Calculated properties

[DFT-PBEsol] ordered Ga0.5Al0.25In0.25O in R-3m, #166, m/n superlattice, m = 2, n = 2: ΔHf = -1.64 eV atom⁻¹
[mBEEF] Au4TiCu in Amm2, #38, m/n superlattice, m = 1, n = 1: DOS within ~0.4 eV of EF = 0.560 states/eV per atom, spin polarization near the Fermi level = 27.22 %, largest local magnetic moment (spin contribution) = 0.798 Bohr magnetons